Calculated properties

Crystal, Symmetry, Functional, Result
MgK2Cl4, "I4/mmm, tetragonal", r2SCAN+rVV10, main component V_zz of the EFG tensor at K -0.75 ×10²¹ V/m²; asymmetry parameter η of the K EFG tensor 0.00; abs(C_Q) for K 1.10 MHz; highest K NQR frequency 0.550 MHz; main component V_zz of the EFG tensor at Mg -0.34 ×10²¹ V/m²; asymmetry parameter η of the Mg EFG tensor 0.00
AlAuCu2, "Pmmn, orthorhombic", DFT (r2SCAN), main component V_zz of the EFG tensor at Cu -0.86 ×10²¹ V/m²; asymmetry parameter η of the Cu EFG tensor 0.00; abs(C_Q) for Cu 4.60 MHz; highest Cu NQR frequency 2.30 MHz; main component V_zz of the EFG tensor at Al -0.60 ×10²¹ V/m²; asymmetry parameter η of the Al EFG tensor 0.90
Co4Cu3CaO12, "Im-3, cubic", r2SCAN+U, main component V_zz of the EFG tensor at Ca 0.21 ×10²¹ V/m²; asymmetry parameter η of the Ca EFG tensor 0.15; abs(C_Q) for Ca 0.209 MHz; highest Ca NQR frequency 0.045 MHz; main component V_zz of the EFG tensor at Cu -13.4 ×10²¹ V/m²; asymmetry parameter η of the Cu EFG tensor 0.14
AcLaK2Te4, "P2/m, monoclinic", r2SCAN+rVV10, main component V_zz of the EFG tensor at La 1.65 ×10²¹ V/m²; asymmetry parameter η of the La EFG tensor 0.24; abs(C_Q) for La 8.24 MHz; highest La NQR frequency 1.76 MHz; main component V_zz of the EFG tensor at Ac 4.84 ×10²¹ V/m²; asymmetry parameter η of the Ac EFG tensor 0.34